{"compound": "[BaCl(H₂O)₇]⁺ dissolved in water", "system": "triangular dodecahedron, spin multiplicity 1", "method": "B3LYP-D4/C-PCM with 12 explicit outer waters", "remark": "a structure keeps a stray imaginary mode", "mean Ba–Cl bond distance [Å]": 3.228, "mean Ba–O(H2O) bond length [Å]": 2.863, "number of hydrogen bonds accepted from the solute by outer-shell water molecules": 13, "number of solute–outer water hydrogen bonds with the solute as acceptor": 7}